Formula, Symmetry, Theory, Density ρ [g/cm^3], E_hull (compound itself excluded from the hull) [meV per atom]
NaNdBr4, P-1, r2SCAN, 4.27, 19